Cu₃Gd₂TlS₅ (Cmcm) by r2SCAN -> E_above_hull 13 meV atom⁻¹, crystal binding energy relative to isolated atoms 4.58 eV/atom, mass per unit volume 6.38 g/cm3, formation energy E_f calculated with spin–orbit coupling (SOC) -1.238 eV/atom